{"formula": "FeSnF4", "sg": "C2/c", "xc": "r2SCAN+U", "n(Fe 3d) per atom summed over filled states": 6.1, "centroid of the occupied Fe 3d PDOS (E_VBM = 0) [eV]": -3.29, "n(Sn 5s) per atom summed over filled states": 1.7, "centroid of the occupied Sn 5s PDOS (E_VBM = 0) [eV]": -4.88, "n(Sn 5p) per atom summed over filled states": 0.9, "centroid of the occupied Sn 5p PDOS (E_VBM = 0) [eV]": -5.33}
{"formula": "CuTiVS₄", "sg": "Pmma", "xc": "r2SCAN", "n(Cu 3d) per atom summed over filled states": 9.6, "centroid of the occupied Cu 3d PDOS (E_F = 0) [eV]": -2.48, "n(Ti 3d) per atom summed over filled states": 2.6, "centroid of the occupied Ti 3d PDOS (E_F = 0) [eV]": -3.46, "n(V 3d) per atom summed over filled states": 3.7, "centroid of the occupied V 3d PDOS (E_F = 0) [eV]": -2.20}
{"formula": "CuNiSbSe₃", "sg": "P2₁2₁2₁", "xc": "r2SCAN", "n(Sb 5p) per atom summed over filled states": 2.6, "n(Se 4p) per atom summed over filled states": 4.6, "centroid of the occupied Se 4p PDOS (E_VBM = 0) [eV]": -3.65}
{"formula": "Ca4Ti4O11", "sg": "P1", "xc": "r2SCAN+U", "n(Ti 3d) per atom summed over filled states": 2.0, "centroid of the occupied Ti 3d PDOS (E_VBM = 0) [eV]": -5.14, "n(O 2p) per atom summed over filled states": 5.1, "centroid of the occupied O 2p PDOS (E_VBM = 0) [eV]": -4.78}
{"formula": "Ba₅Au₂Ga", "sg": "I4/mcm", "xc": "r2SCAN", "n(Ga 4p) per atom summed over filled states": 3.3, "centroid of the occupied Ga 4p PDOS (E_F = 0) [eV]": -0.78}
{"formula": "CaN₂F₂", "sg": "C2/m", "xc": "r2SCAN+rVV10", "n(N 2p) per atom summed over filled states": 3.0, "centroid of the occupied N 2p PDOS (E_VBM = 0) [eV]": -3.11, "n(F 2p) per atom summed over filled states": 5.8, "centroid of the occupied F 2p PDOS (E_VBM = 0) [eV]": -0.71}
{"formula": "Cs₂TiPo₃O₁₂", "sg": "R3̄m", "xc": "r2SCAN", "n(Cs 5p) per atom summed over filled states": 6.0, "centroid of the occupied Cs 5p PDOS (E_VBM = 0) [eV]": -5.72, "n(Ti 3d) per atom summed over filled states": 2.0, "centroid of the occupied Ti 3d PDOS (E_VBM = 0) [eV]": -2.80, "n(Po 6p) per atom summed over filled states": 1.3, "centroid of the occupied Po 6p PDOS (E_VBM = 0) [eV]": -4.76}
{"formula": "ZrTaNb", "sg": "I4mm", "xc": "r2SCAN", "n(Zr 4d) per atom summed over filled states": 3.1, "centroid of the occupied Zr 4d PDOS (E_F = 0) [eV]": -1.50, "n(Ta 5d) per atom summed over filled states": 4.0, "centroid of the occupied Ta 5d PDOS (E_F = 0) [eV]": -1.55, "n(Nb 4d) per atom summed over filled states": 4.4, "centroid of the occupied Nb 4d PDOS (E_F = 0) [eV]": -1.57}
{"formula": "Sc4RuIn", "sg": "C2/c", "xc": "r2SCAN", "n(Sc 3d) per atom summed over filled states": 1.7, "centroid of the occupied Sc 3d PDOS (E_F = 0) [eV]": -1.54, "n(Ru 4d) per atom summed over filled states": 7.5, "centroid of the occupied Ru 4d PDOS (E_F = 0) [eV]": -2.54, "n(In 5s) per atom summed over filled states": 1.3, "centroid of the occupied In 5s PDOS (E_F = 0) [eV]": -5.78}
{"formula": "Pd₂HfSb", "sg": "P6₃/mmc", "xc": "r2SCAN", "n(Pd 4d) per atom summed over filled states": 9.3, "centroid of the occupied Pd 4d PDOS (E_F = 0) [eV]": -3.80, "n(Hf 5d) per atom summed over filled states": 2.8, "centroid of the occupied Hf 5d PDOS (E_F = 0) [eV]": -2.65, "n(Sb 5s) per atom summed over filled states": 1.5, "centroid of the occupied Sb 5s PDOS (E_F = 0) [eV]": -10.47}
{"formula": "Na2Er2B2TeO10", "sg": "P21/c", "xc": "r2SCAN", "n(Er 5d) per atom summed over filled states": 1.2, "centroid of the occupied Er 5d PDOS (E_VBM = 0) [eV]": -2.80, "n(B 2p) per atom summed over filled states": 1.0, "centroid of the occupied B 2p PDOS (E_VBM = 0) [eV]": -4.07, "n(Te 5s) per atom summed over filled states": 0.7, "centroid of the occupied Te 5s PDOS (E_VBM = 0) [eV]": -9.50}
{"formula": "C₇H₁₀Al₃FNO₁₂P₃", "sg": "P1̄", "xc": "r2SCAN+rVV10", "n(N 2p) per atom summed over filled states": 3.1, "centroid of the occupied N 2p PDOS (E_VBM = 0) [eV]": -5.89, "n(H 1s) per atom summed over filled states": 0.7, "centroid of the occupied H 1s PDOS (E_VBM = 0) [eV]": -4.81, "n(Al 3p) per atom summed over filled states": 0.7, "centroid of the occupied Al 3p PDOS (E_VBM = 0) [eV]": -4.70}
{"formula": "La₂YCu₂", "sg": "P4/mbm", "xc": "r2SCAN", "n(Cu 3d) per atom summed over filled states": 9.7, "centroid of the occupied Cu 3d PDOS (E_F = 0) [eV]": -3.23}
{"formula": "Ca₃Ag₂Ge₃", "sg": "Cmcm", "xc": "r2SCAN", "n(Ag 4d) per atom summed over filled states": 9.8, "centroid of the occupied Ag 4d PDOS (E_F = 0) [eV]": -5.10, "n(Ge 4s) per atom summed over filled states": 1.6, "centroid of the occupied Ge 4s PDOS (E_F = 0) [eV]": -8.23, "n(Ge 4p) per atom summed over filled states": 3.7, "centroid of the occupied Ge 4p PDOS (E_F = 0) [eV]": -2.06}
{"formula": "Sc₂Pd₂Ga₃Al", "sg": "Cm", "xc": "r2SCAN", "n(Sc 3d) per atom summed over filled states": 1.8, "centroid of the occupied Sc 3d PDOS (E_F = 0) [eV]": -1.90, "n(Pd 4d) per atom summed over filled states": 9.2, "centroid of the occupied Pd 4d PDOS (E_F = 0) [eV]": -3.85, "n(Ga 4s) per atom summed over filled states": 1.1, "centroid of the occupied Ga 4s PDOS (E_F = 0) [eV]": -6.85}
{"formula": "Ba₂SnSbAs", "sg": "P2₁/m", "xc": "r2SCAN+rVV10", "n(Ba 5p) per atom summed over filled states": 6.0, "centroid of the occupied Ba 5p PDOS (E_VBM = 0) [eV]": -13.85, "n(Sn 5s) per atom summed over filled states": 1.6, "centroid of the occupied Sn 5s PDOS (E_VBM = 0) [eV]": -7.46, "n(Sn 5p) per atom summed over filled states": 2.8, "n(Sb 5s) per atom summed over filled states": 1.7}